Calculated properties

YTaO₄ (1 1 0) (space group No. 109), t_film = 9.8 Å by HSE06 hybrid DFT => mean distance to the closest neighbouring atom 1.946 Å, slab thickness d between the centres of the outermost atoms 9.377 Å, min. internuclear distance 1.825 Å
Sr₂Ag (0 0 1) (space group No. 62), t_film = 11.1 Å by r2SCAN meta-GGA => surface energy 0.5 J m⁻²
InGa₂Al₅N₈ (space group No. 115) by HSE06 hybrid DFT => calculated maximum gap around the Fermi energy 3.757 eV, calculated HOMO-LUMO energy gap ΔEHL 3.757 eV
β-InSe, sheet, layer count 2 by rev-vdW-DF2 => effective mass of electrons 0.15 m_e
A15 V₃As (space group No. 223), tungsten on the vanadium site (W_V), substituted fraction x = 1/24 by vdW-DF3-opt1 (remark: doubtful) => substitution energy 0.8 eV
Y₂Sc₂GaN₅ (space group No. 160), neutral scandium vacancy (V_Sc) (site 2 of 2), 30-atom supercell, referenced to the pure elements by HSE06 hybrid DFT (remark: doubtful: it includes the strain energy of another functional's geometry) => energy of formation 11.2 eV
Hf₃Ni₄Ge₂Si₂ (space group No. 12) by DFT (PBEsol) => electronic DOS in a window of about ±0.4 eV centered on the Fermi energy 0.367 states/eV per atom
Hf₃TiIn (0 1 0) (space group No. 63), t_film = 11.3 Å by HSE06 hybrid DFT => calculated bandgap 0.0 eV
Li₃Ta₃O₈N (space group No. 1), dopants far apart by HSE06 hybrid DFT => a-axis length 6.664 Å, length of lattice vector b 7.518 Å, c lattice constant 8.331 Å, minimum N–N separation 4.034 Å
A15 Nb₃Ge (space group No. 223), lead on the germanium site (Pb_Ge), substituted fraction x = 1/8 by AM05 => electronic DOS in a window of about ±0.4 eV centered on the Fermi energy 1.097 states/eV per atom
Mo₂NiAl₅ (space group No. 123), rhenium on the molybdenum site (Re_Mo) (next to 12 Al), substituted fraction x = 1/8 by r2SCAN meta-GGA => a-axis length 3.742 Å, c lattice constant 8.148 Å, average nearest-neighbor distance at the 12-coordinate dopant site 2.783 Å, ΔV_atom/V_atom -0.488 %
As₄O₂SeS₃ (space group No. 8) by HSE06+D3 (remark: doubtful: the cell and its end members may not have kept one structure) => enthalpy of mixing ΔH_mix from the C2/m end members As₂OS₂ and As₂OSe₂ 5.039 meV per atom